tetragonal Hg2SnSe4 (space group I-4) by r²SCAN+rVV10 with independent particles and HSE06's gap, at long wavelengths -> long-wavelength birefringence in the independent-particle approximation 0.037, long-wavelength refractive index (IPA) 3.01
rhombohedral Na3Cu3As2 (space group R-3m) by r²SCAN+rVV10 with independent particles and HSE06's gap, at long wavelengths -> long-wavelength birefringence in the independent-particle approximation 0.617, long-wavelength refractive index (IPA) 3.44
orthorhombic titanyl bromide (space group Imm2) by r²SCAN+rVV10 with independent particles and HSE06's gap, at long wavelengths -> long-wavelength birefringence in the independent-particle approximation 0.148, long-wavelength refractive index (IPA) 2.25
triclinic Lu6PtCl10 (space group P-1) by r²SCAN+rVV10 with independent particles and HSE06's gap, at long wavelengths -> long-wavelength birefringence in the independent-particle approximation 0.123, long-wavelength refractive index (IPA) 2.41
tetragonal KSn2Br5 (space group I4/mcm) by r²SCAN+rVV10 with independent particles and HSE06's gap, at long wavelengths -> long-wavelength birefringence in the independent-particle approximation 0.080, long-wavelength refractive index (IPA) 2.24
cubic Zn2Mo3O8 (space group P2_13) by r²SCAN with independent particles and HSE06's gap, at long wavelengths -> long-wavelength birefringence in the independent-particle approximation 0.000, long-wavelength refractive index (IPA) 2.69
orthorhombic LiAgTe2 (space group Pnma) by r²SCAN+rVV10 with independent particles and HSE06's gap, at long wavelengths -> long-wavelength birefringence in the independent-particle approximation 0.761, long-wavelength refractive index (IPA) 3.41
orthorhombic SrInCl3 (space group Cmc2_1) by r²SCAN+rVV10 with independent particles and HSE06's gap, at long wavelengths -> long-wavelength birefringence in the independent-particle approximation 0.018, long-wavelength refractive index (IPA) 1.88
CaGe2S5 (space group Fd-3m) by r²SCAN+rVV10 with independent particles and HSE06's gap, at long wavelengths -> long-wavelength birefringence in the independent-particle approximation 0.000
SnWO4 (space group C2/c) by r²SCAN+rVV10 with independent particles and HSE06's gap, at long wavelengths -> long-wavelength birefringence in the independent-particle approximation 0.172, long-wavelength refractive index (IPA) 2.34
triclinic Hg3Ge3Si5O17 (space group P1) by r²SCAN with independent particles and HSE06's gap, at long wavelengths -> long-wavelength birefringence in the independent-particle approximation 0.359, long-wavelength refractive index (IPA) 1.87
trigonal TiSnO3 (space group P-31m) by r²SCAN with independent particles and HSE06's gap, at long wavelengths -> long-wavelength birefringence in the independent-particle approximation 0.110, long-wavelength refractive index (IPA) 1.92